Relaxed structures from a DFT study of one Cl atom on free-standing monolayer h-BN with a four-atom hole (one N and its three neighbours) whose 6 rim atoms are replaced by O

They can include metastable forms, forms that only their symmetry keeps from distorting, and reference structures, such as a clean host or a free molecule. Many lattices were held, and may come from another functional. Learned potentials proposed many of the starting structures, and made any amorphous part.

A sheet (33 B, 1 Cl, 29 N and 6 O atoms, net moment 1 μB), relaxed in r2SCAN+rVV10:
69
Lattice="14.9898 0 0 -7.4949 12.9816 0 0 0 14" pbc="T T F"
N 5.008 0.007 5.697
N 7.512 0.015 5.705
N 10.015 0.008 5.711
B 3.728 0.684 5.696
B 6.257 0.733 5.699
B 8.766 0.734 5.705
B 11.294 0.685 5.715
N 3.702 2.14 5.699
N 11.322 2.141 5.709
N 6.248 2.174 5.696
N 8.775 2.175 5.701
O -1.186 2.266 5.706
O 1.219 2.265 5.704
B 0.017 2.932 5.714
B 2.453 2.89 5.707
B 4.976 2.875 5.7
B 7.512 2.894 5.698
B 10.047 2.877 5.705
B 12.57 2.892 5.712
N -2.474 4.339 5.72
N 2.507 4.338 5.72
N 5.004 4.328 5.706
N 7.512 4.34 5.699
N 10.019 4.33 5.707
N 0.017 4.369 5.73
B -1.234 5.075 5.73
B 1.268 5.074 5.733
B 3.76 5.053 5.718
B 6.261 5.059 5.705
B 8.763 5.063 5.704
B 11.263 5.058 5.716
N -3.733 6.503 5.718
N -1.233 6.512 5.736
N 1.269 6.512 5.743
N 3.766 6.5 5.727
N 6.268 6.515 5.708
N 8.754 6.519 5.707
B -2.482 7.225 5.726
B 0.017 7.229 5.74
B 2.516 7.224 5.742
B 5.015 7.209 5.749
B 10.009 7.231 5.711
B 7.512 7.268 5.711
N -4.976 8.675 5.706
N -2.475 8.663 5.722
N 0.016 8.668 5.735
N 2.508 8.664 5.736
N 7.515 8.741 5.706
B -3.718 9.381 5.71
B -1.23 9.388 5.725
B 1.26 9.388 5.733
B 8.791 9.446 5.702
B 6.259 9.459 5.749
O -6.127 10.826 5.693
N -3.705 10.817 5.703
N -1.225 10.829 5.715
N 1.259 10.829 5.724
N 3.738 10.818 5.724
O 6.164 10.83 5.718
B -4.949 11.535 5.696
B -2.469 11.547 5.705
B 2.5 11.549 5.721
B 4.983 11.537 5.729
B 0.016 11.555 5.715
O -4.926 12.909 5.692
O 4.959 12.909 5.724
N 5.011 8.675 5.769
B 3.736 9.391 5.758
Cl 5.045 8.711 8.308

A sheet (33 B, 1 Cl, 29 N and 6 O atoms, net moment 1 μB), relaxed in r2SCAN+rVV10:
69
Lattice="14.9898 0 0 -7.4949 12.9816 0 0 0 14" pbc="T T F"
N 5.009 0.005 5.739
N 7.513 0.014 5.738
N 10.016 0.007 5.723
B 3.728 0.682 5.731
B 6.257 0.732 5.733
B 8.765 0.734 5.725
B 11.297 0.685 5.706
N 3.703 2.138 5.72
N 11.323 2.138 5.702
N 6.249 2.173 5.72
N 8.776 2.173 5.711
O -1.184 2.264 5.705
O 1.22 2.264 5.71
B 0.018 2.93 5.709
B 2.454 2.889 5.714
B 4.977 2.874 5.717
B 7.512 2.893 5.712
B 10.048 2.875 5.706
B 12.572 2.89 5.705
N -2.472 4.337 5.708
N 2.509 4.336 5.713
N 5.006 4.326 5.71
N 7.513 4.338 5.705
N 10.021 4.327 5.704
N 0.018 4.367 5.712
B -1.232 5.073 5.715
B 1.269 5.072 5.717
B 3.762 5.054 5.715
B 6.262 5.06 5.707
B 8.765 5.061 5.705
B 11.265 5.056 5.708
N -3.73 6.501 5.715
N -1.231 6.51 5.725
N 1.269 6.509 5.726
N 3.768 6.5 5.72
N 6.27 6.515 5.706
N 8.757 6.516 5.707
B -2.481 7.223 5.726
B 0.019 7.226 5.734
B 2.518 7.219 5.731
B 5.018 7.225 5.716
B 10.01 7.229 5.715
B 7.514 7.265 5.708
N -4.976 8.673 5.724
N -2.473 8.661 5.737
N 0.02 8.667 5.748
N 2.512 8.659 5.743
N 5.013 8.671 5.718
N 7.513 8.738 5.709
B -3.718 9.379 5.736
B -1.228 9.386 5.747
B 6.241 9.441 5.708
B 8.788 9.444 5.72
O -6.127 10.825 5.728
N -3.705 10.815 5.744
N -1.224 10.827 5.749
O 6.167 10.825 5.677
B -4.949 11.533 5.736
B -2.469 11.545 5.746
B 5.007 11.546 5.733
B 0.015 11.553 5.748
O -4.925 12.908 5.733
O 4.963 12.91 5.675
B 1.265 9.385 5.755
B 3.757 9.359 5.764
N 1.259 10.828 5.753
N 3.743 10.816 5.785
B 2.488 11.556 5.769
Cl 3.851 10.887 8.325

A sheet (33 B, 1 Cl, 29 N and 6 O atoms, net moment 1 μB), relaxed in r2SCAN+rVV10:
69
Lattice="14.9898 0 0 -7.4949 12.9816 0 0 0 14" pbc="T T F"
O -6.163 10.792 5.733
O -4.959 12.875 5.717
B 3.695 0.647 5.76
B 11.26 0.647 5.789
B 6.223 0.697 5.793
B 8.732 0.696 5.8
N 3.67 2.105 5.765
N 6.214 2.139 5.778
N 8.74 2.138 5.787
N 11.285 2.104 5.79
O -1.223 2.23 5.802
O 1.184 2.226 5.808
B 4.945 2.841 5.772
B 10.011 2.841 5.788
B -0.032 2.902 5.816
B 2.434 2.86 5.795
B 7.478 2.859 5.78
B 12.53 2.856 5.801
N -0.019 4.332 5.809
N 2.473 4.301 5.791
N 4.97 4.293 5.773
N 7.477 4.305 5.774
N 9.984 4.293 5.788
N 12.48 4.303 5.807
B -1.272 5.04 5.815
B 1.233 5.039 5.81
B 3.728 5.022 5.784
B 6.227 5.028 5.773
B 8.728 5.028 5.779
B 11.227 5.022 5.8
N -1.269 6.475 5.825
N 1.232 6.473 5.82
N 3.731 6.466 5.79
N 6.233 6.482 5.771
N 8.721 6.482 5.777
N 11.222 6.467 5.805
B -2.519 7.189 5.819
B -0.019 7.192 5.829
B 2.482 7.188 5.81
B 4.981 7.195 5.78
B 7.477 7.233 5.77
B 9.973 7.196 5.789
N -2.511 8.627 5.823
N -0.018 8.63 5.835
N 2.474 8.626 5.816
N 4.976 8.639 5.782
N 9.978 8.64 5.784
N 7.477 8.704 5.762
B -3.755 9.346 5.803
B 3.718 9.344 5.8
B -1.265 9.351 5.83
B 1.228 9.35 5.827
B 6.202 9.41 5.769
B 8.751 9.411 5.76
N -3.741 10.782 5.794
N -1.26 10.792 5.825
N 1.224 10.792 5.824
N 3.704 10.78 5.801
O 6.127 10.791 5.765
B -4.985 11.5 5.75
B -2.504 11.511 5.804
B -0.018 11.517 5.821
B 2.468 11.51 5.81
B 4.949 11.499 5.781
O 4.924 12.874 5.775
N -2.521 12.953 5.788
N -0.018 12.96 5.807
N 2.485 12.952 5.802
Cl 1.145 1.541 8.283

A sheet (33 B, 1 Cl, 29 N and 6 O atoms, net moment 1 μB), relaxed in r2SCAN+rVV10:
69
Lattice="14.9898 0 0 -7.4949 12.9816 0 0 0 14" pbc="T T F"
Cl -0.012 0.074 5.858
N 7.494 0.002 8.032
N -0.001 4.355 8.045
B -1.252 5.061 8.033
B 1.25 5.061 8.03
N -1.252 6.497 7.999
N 1.25 6.497 7.995
N 3.748 6.489 8.029
N 11.239 6.489 8.037
B -2.501 7.21 8.008
B -0.001 7.214 7.983
B 2.499 7.21 8.001
N -2.495 8.649 7.996
N 2.492 8.649 7.988
N -0.001 8.653 7.969
B -3.738 9.367 8.028
B -1.248 9.373 7.982
B 1.246 9.373 7.978
B 3.736 9.367 8.019
N -3.724 10.803 8.036
N -1.244 10.815 7.994
N 1.241 10.815 7.991
N 3.722 10.803 8.03
B -2.487 11.533 8.026
B -0.001 11.54 8.002
B 2.485 11.533 8.023
B 3.71 0.67 8.099
B 6.239 0.719 8.054
B 8.749 0.719 8.054
B 11.278 0.67 8.098
N 3.683 2.126 8.103
N 11.304 2.126 8.104
N 6.23 2.16 8.078
N 8.758 2.16 8.078
O -1.203 2.253 8.142
O 1.201 2.254 8.141
B -0.001 2.921 8.107
B 2.436 2.878 8.102
B 4.958 2.862 8.086
B 7.494 2.881 8.08
B 10.03 2.862 8.087
B 12.552 2.878 8.103
N -2.492 4.324 8.062
N 2.489 4.324 8.058
N 4.986 4.315 8.077
N 7.494 4.326 8.087
N 10.001 4.315 8.081
B 3.742 5.043 8.053
B 6.242 5.049 8.079
B 8.746 5.049 8.082
B 11.246 5.043 8.059
N 6.25 6.504 8.075
N 8.738 6.504 8.079
B 4.997 7.217 8.05
B 9.99 7.217 8.057
B 7.494 7.254 8.084
N -4.995 8.661 8.058
N 4.993 8.661 8.051
N 7.494 8.726 8.099
B 6.219 9.431 8.094
B 8.768 9.431 8.098
O -6.145 10.813 8.134
O 6.142 10.813 8.13
B -4.966 11.52 8.1
B 4.964 11.52 8.096
O -4.943 12.894 8.136
O 4.941 12.894 8.135
N -2.505 12.975 8.056
N 2.503 12.975 8.055

A sheet (33 B, 1 Cl, 29 N and 6 O atoms, net moment 1 μB), relaxed in r2SCAN+rVV10:
69
Lattice="14.9898 0 0 -7.4949 12.9816 0 0 0 14" pbc="T T F"
O -1.226 2.25 5.732
O 1.18 2.251 5.717
N 7.47 -0.001 5.837
B 3.698 0.679 5.833
B 6.218 0.718 5.829
B 8.726 0.717 5.819
B 11.255 0.667 5.792
N 3.662 2.126 5.792
N 11.281 2.124 5.78
N 6.207 2.159 5.81
N 8.735 2.158 5.803
B -0.024 2.916 5.754
B 2.412 2.878 5.775
B 4.937 2.863 5.803
B 7.472 2.879 5.805
B 10.007 2.86 5.794
B 12.53 2.874 5.77
N 2.467 4.323 5.805
N 4.964 4.314 5.804
N 7.471 4.324 5.802
N 9.979 4.312 5.801
N 12.476 4.322 5.801
N -0.024 4.352 5.807
B 3.719 5.042 5.816
B 6.22 5.047 5.808
B 8.723 5.046 5.808
B 11.223 5.04 5.814
B -1.274 5.058 5.822
B 1.226 5.059 5.822
N 3.725 6.487 5.834
N 6.227 6.501 5.815
N 8.715 6.501 5.819
N 11.217 6.486 5.837
B 2.475 7.208 5.85
B 4.974 7.215 5.828
B 9.967 7.212 5.835
B 7.47 7.251 5.819
N 4.969 8.659 5.83
N 7.47 8.722 5.823
N 9.971 8.658 5.848
B 3.712 9.365 5.843
B 6.195 9.429 5.817
B 8.743 9.424 5.838
O -6.171 10.808 5.842
N 3.698 10.801 5.835
O 6.121 10.81 5.797
B 2.461 11.531 5.839
B 4.942 11.519 5.806
O -4.971 12.895 5.846
O 4.918 12.893 5.784
N -2.529 12.974 5.841
N 2.479 12.972 5.817
N -1.275 6.494 5.853
N 1.226 6.495 5.851
B -2.524 7.207 5.855
B -0.025 7.212 5.862
N -2.518 8.646 5.868
N 2.468 8.647 5.859
N -0.025 8.652 5.874
B -3.761 9.361 5.86
B -1.271 9.371 5.874
B 1.221 9.371 5.867
N -3.748 10.8 5.86
N -1.268 10.813 5.871
N 1.217 10.813 5.86
B -4.994 11.504 5.859
B -2.51 11.531 5.861
B -0.024 11.538 5.858
Cl 1.78 0.279 8.283

A sheet (33 B, 1 Cl, 29 N and 6 O atoms, net moment 1 μB), relaxed in r2SCAN+rVV10:
69
Lattice="14.9898 0 0 -7.4949 12.9816 0 0 0 14" pbc="T T F"
O -1.2 2.258 5.729
O 1.205 2.256 5.747
N 7.499 0.006 5.788
N 10.003 -0.001 5.787
B 3.714 0.675 5.78
B 6.243 0.724 5.785
B 8.752 0.726 5.784
B 11.272 0.686 5.796
N 3.688 2.131 5.776
N 11.307 2.134 5.777
N 6.235 2.165 5.781
N 8.762 2.166 5.782
B 0.003 2.923 5.765
B 2.439 2.882 5.775
B 4.962 2.867 5.783
B 7.497 2.887 5.784
B 10.032 2.87 5.786
B 12.558 2.885 5.775
N -2.487 4.33 5.806
N 2.494 4.329 5.8
N 4.991 4.319 5.793
N 7.498 4.331 5.791
N 10.006 4.321 5.797
N 0.003 4.359 5.811
B 3.747 5.047 5.805
B 11.25 5.049 5.812
B -1.246 5.066 5.82
B 1.254 5.065 5.817
B 6.247 5.053 5.797
B 8.75 5.054 5.799
N -3.745 6.494 5.826
N -1.246 6.502 5.837
N 1.254 6.502 5.832
N 3.753 6.493 5.818
N 6.255 6.508 5.807
N 8.743 6.508 5.808
B -2.495 7.216 5.834
B 0.004 7.219 5.837
B 2.503 7.214 5.826
B 5.002 7.22 5.815
B 9.996 7.222 5.819
B 7.499 7.258 5.808
N -4.99 8.666 5.819
N -2.488 8.654 5.833
N 0.005 8.659 5.835
N 2.497 8.653 5.823
N 4.998 8.665 5.817
N 7.5 8.729 5.806
B -3.732 9.372 5.824
B -1.242 9.378 5.829
B 1.251 9.378 5.824
B 3.741 9.369 5.814
B 6.227 9.432 5.81
B 8.774 9.436 5.806
O -6.141 10.817 5.79
N -3.719 10.808 5.813
N -1.237 10.82 5.815
N 1.248 10.82 5.81
N 3.727 10.807 5.802
O 6.15 10.815 5.804
B -4.963 11.526 5.794
B -2.482 11.538 5.806
B 0.004 11.545 5.804
B 2.49 11.538 5.802
B 4.973 11.51 5.813
O -4.939 12.9 5.778
O 4.95 12.901 5.806
N -2.5 12.98 5.789
Cl 13.113 0.22 8.271

A sheet (33 B, 1 Cl, 29 N and 6 O atoms, net moment 1 μB), relaxed in r2SCAN+rVV10:
69
Lattice="14.9898 0 0 -7.4949 12.9816 0 0 0 14" pbc="T T F"
Cl 13.146 0.253 5.729
N -1.247 6.502 8.143
N 1.253 6.502 8.142
B -2.496 7.216 8.145
B 0.003 7.219 8.134
B 2.502 7.215 8.144
N -2.489 8.654 8.136
N 0.004 8.659 8.126
N 2.496 8.653 8.137
B -3.733 9.372 8.146
B -1.243 9.378 8.131
B 1.25 9.378 8.132
N -3.72 10.808 8.148
N -1.238 10.82 8.137
N 1.247 10.821 8.139
B 0.003 11.545 8.147
N 7.498 0.007 8.168
N 10.002 -0.001 8.18
B 3.713 0.675 8.187
B 6.242 0.724 8.176
B 8.751 0.726 8.183
B 11.271 0.686 8.188
N 3.687 2.131 8.2
N 11.306 2.134 8.217
N 6.233 2.166 8.191
N 8.761 2.166 8.197
O 1.204 2.256 8.245
B 0.002 2.923 8.23
B 2.438 2.881 8.209
B 4.961 2.867 8.193
B 7.496 2.887 8.195
B 10.031 2.87 8.204
B 12.556 2.885 8.223
N -2.488 4.33 8.189
N 2.492 4.329 8.184
N 4.989 4.319 8.189
N 7.497 4.331 8.195
N 10.005 4.321 8.197
N 0.002 4.359 8.18
B 3.745 5.047 8.176
B 11.249 5.049 8.181
B -1.248 5.066 8.17
B 1.253 5.065 8.167
B 6.245 5.053 8.187
B 8.749 5.054 8.191
N -3.746 6.494 8.162
N 3.752 6.493 8.158
N 6.254 6.508 8.178
N 8.742 6.509 8.181
B 5.001 7.22 8.164
B 9.995 7.222 8.167
B 7.498 7.258 8.179
N -4.991 8.666 8.159
N 4.997 8.665 8.159
N 7.498 8.729 8.177
B 3.74 9.369 8.151
B 6.225 9.432 8.172
B 8.773 9.436 8.172
O -6.143 10.817 8.182
N 3.726 10.808 8.16
O 6.149 10.815 8.183
B -4.964 11.526 8.171
B -2.483 11.538 8.151
B 2.489 11.538 8.156
B 4.972 11.511 8.167
O -4.94 12.9 8.188
O 4.949 12.902 8.186
N -2.501 12.98 8.17
O -1.202 2.258 8.271
